Calculated properties

Task: estimate the r²SCAN result for Ti5Zn (Cmmm).
Answer: average QTAIM atomic volume of Ti 15.2 Å³ and average QTAIM atomic volume of Zn 22.7 Å³

Task: estimate the r²SCAN result for Y3Pd2Sn4 (No. 12).
Answer: elastic tensor component C11 122 GPa, elastic tensor component C12 56.1 GPa, elastic tensor component C13 46.6 GPa, elastic tensor component C22 150 GPa, elastic tensor component C23 62.7 GPa and elastic tensor component C33 119 GPa

Task: estimate the r²SCAN+U result for BiCo(PO4)2 (P-3m1).
Answer: ΔE_hull 103 meV per atom, volumetric mass density 5.12 g/cm3 and formation enthalpy with spin-orbit coupling -1.920 eV atom⁻¹

Q: What does r²SCAN+rVV10 give for C16H13BrFN3O2S (P-1)?
A: The Bader partial charge averaged over F sites is -0.70 e.

Task: estimate the r²SCAN result for the 197Au Mössbauer resonance in TiFe4Au (No. 216).
Answer: ΔEQ(Au) 0.00 mm/s

Q: What does r²SCAN give for NbSb3(PO4)6 (R3)?
A: The ΔE_hull is 2 meV per atom, the cohesive energy of the solid is 5.18 eV atom⁻¹, the volumetric mass density is 3.62 g/cm3 and the formation enthalpy with spin-orbit coupling is -2.157 eV atom⁻¹.

Q: What does r²SCAN give for SrNiRhAs2 (No. 119)?
A: The product of resistivity and electron mean free path along the least favourable axis is 26.7 ×10⁻¹⁶ Ω m².

Task: estimate the r²SCAN result for Ca12Ag6Sn (No. 204).
Answer: ε1 at 633 nm -6.7 and imaginary dielectric function ε2(633 nm) 12

Task: estimate the r²SCAN result for Zr3TaN2 (Cmcm).
Answer: volumetric mass density 8.70 g/cm3

Q: What does r²SCAN shifted to the HSE06 gap+SOC give for BaPb3Cl8 (No. 139)?
A: The long-wavelength refractive index is 2.02, the ε∞ is 4.08, the index of refraction at 589 nm is 2.09, the birefringence Δn at long wavelengths is 0.001, the 589 nm birefringence is 0.001 and the Abbe number is 20.

Task: estimate the r²SCAN result for Ca2Rh2GeSi (P4mm).
Answer: reflection dip wavelength λ_dip 430 nm and reflectance at the dip minimum 36 %

Q: What does r²SCAN give for L12 Fe3Al (No. 221)?
A: The V/N is 12.1 A^3/atom.